La₂YCuO₆ (P2/m, No. 10); DFT (PBEsol) (remark: doubtful); ε∞ (isotropic average) 6.166; directionally averaged long-wavelength refractive index 2.483
CsAgSnCl₆ (P312, No. 149), +2.25% shear strain between [11-20] and [1-100]; SOGGA11; ε∞ (isotropic average) 2.551; directionally averaged long-wavelength refractive index 1.597
LiTaNb₂O₈ (Cm, No. 8); DFT (r2SCAN); ε∞ (isotropic average) 4.417; directionally averaged long-wavelength refractive index 2.102
Cs₂Sr₂AsSb (P4mm, No. 99); DFT (r2SCAN); ε∞ (isotropic average) 5.474; directionally averaged long-wavelength refractive index 2.340